Calculated properties

Task: estimate the G0W0@ωB97X-D3(BJ)//ωB97X-D3(BJ) result for gaseous Hf(MeCp)Me(OMe) (name: methoxo(methyl)(methylcyclopentadienyl)hafnium) (remark: not checked against measurements).
Answer: vertical ionization energy from occupied level 7 (counted from the HOMO, degenerate levels as one) 12.9 eV, vertical ionization energy from occupied level 8 (counted from the HOMO, degenerate levels as one) 12.9 eV, vertical ionization energy from occupied level 9 (counted from the HOMO, degenerate levels as one) 13.1 eV, vertical ionization energy from occupied level 10 (counted from the HOMO, degenerate levels as one) 13.6 eV, vertical ionization energy from occupied level 11 (counted from the HOMO, degenerate levels as one) 14.6 eV and vertical ionization energy from occupied level 12 (counted from the HOMO, degenerate levels as one) 15.3 eV

Q: What does r²SCAN give for the 18 non-hydroxyl O atoms (those within 4 Å of the defect) at an O vacancy holding two H (charge +2; as one H on metal and a hydroxyl; the missing O was bonded to 2 In and 2 Zn; nearest metals Zn at 1.9 Å, In at 2.1 Å, Zn at 2.6 Å, In at 3.0 Å and In at 3.6 Å) in indium zinc oxide (amorphous, 1 In per 1 Zn) (remark: not checked against measurements; a learned potential made the glass; without the cell's charged background, about 0.2 eV higher per unit of positive charge)?
A: The site-averaged initial-state O 1s CLBE shift relative to the same sites without the defect is -0.01 eV.